DFT results

crystal & space group & case & theory & magnetization M [Bohr magnetons per atom] \\
\hline
FeTlAg2S4 & I-4 & - & DFT-HSE06 & 0.62 \\
CoRbO6Cl & P312 & - & DFT-PBEsol & 0.11 \\
ReSrF6 & R-3m & using the BaReF6 cell parameters & TM & 0.38 \\
BiPd12Mn2Sb & I4/mmm & ferromagnetic order & revTPSS & 0.60 \\
CrRbSe2 & R-3m & up-up-down-down spin configuration & DFT-HSE06 & 0.00 \\
VTaHf2S8 & P3m1 & - & PBEsol+SOC & 0.09 \\
ZnAuRhV & I-4m2 & - & DFT-PBEsol & 0.28 \\
VMoW2Te8 & P3m1 & -0.75% (0001) biaxial strain & MS0 & 0.08 \\